First-principles data

crystal; case; method; remark; oxygen-17 quadrupolar coupling C_Q [MHz]; asymmetry parameter η of the electric field gradient tensor
amorphous mixed oxide of indium, gallium and zinc in the atomic proportions 3:1:2; "O atom (bonded to 1 Ga and 2 Zn; 3.00 Å from the defect) at an O vacancy with one H 4.0 Å away (charge -1; as H on metal; the missing O was bonded to 2 In and 2 Zn; the metals nearest to the vacant site are In at 1.3 Å, In at 1.7 Å, In at 2.8 Å, Zn at 3.8 Å and Ga at 3.8 Å)"; r2SCAN; "such values missed their lab check; a learned potential made the glass; metals trap two of the electrons, and in HSE06 such forms are almost never as stable as charge +1; the sign means little, as η is near 1"; 4.63; 0.95